r2SCAN meta-GGA run on PtSbAs(001) [P21/c, No. 14], 9.4 Å slab finished: surface energy σ = 0.84 J m⁻²
r2SCAN meta-GGA run on La2PtSe(11-20) [P63/mmc, No. 194], 8.2 Å slab finished: surface energy σ = 0.88 J m⁻²
r2SCAN meta-GGA run on Ta11Nb(010) [Cmmm, No. 65], 13.9 Å slab finished: surface energy σ = 2.60 J m⁻²
PET-OMat-S (machine-learned potential) run on Sc3In2Te6 [C2/m], (010) surface, 12.3 Å film finished: surface energy σ = 0.51 J m⁻²
rMS-RPBEl run on Pd3Ag [Pm-3m], (111) surface, 6.8 Å film (remark: doubtful: it includes the strain energy of another functional's geometry) finished: surface energy σ = 1.25 J m⁻²
HSE06 hybrid DFT run on Ag2S (silver(I) sulfide) [P212121, No. 19], (100)-oriented surface, 8.8 Å slab (remark: doubtful: it includes the strain energy of another functional's geometry) finished: surface energy σ = -0.01 J m⁻²
HSE06 hybrid DFT run on VTaC2(100) [C2/m, No. 12], 12.9 Å slab (remark: doubtful: it includes the strain energy of another functional's geometry) finished: surface energy σ = 1.47 J m⁻²
PET-OMAD-S (machine-learned potential) run on PtAg8(001) [I4/mmm, No. 139], 8.0 Å slab finished: surface energy σ = 1.24 J m⁻²
GGA-PBEsol run on RuRh2Pt6(010) [C2/m, No. 12], 7.7 Å slab finished: surface energy σ = 2.49 J m⁻²
PET-OMat-S (machine-learned potential) run on Mn3CoSi [P213], (001) surface, 6.0 Å film finished: surface energy σ = 2.48 J m⁻²
r2SCAN meta-GGA run on Au13Cu2(110) [P-1, No. 2], 7.9 Å slab finished: surface energy σ = 1.10 J m⁻²
SevenNet-0 (machine-learned potential) run on YCo2P2(100) [P4/nmm, No. 129], 5.8 Å slab finished: surface energy σ = 1.14 J m⁻²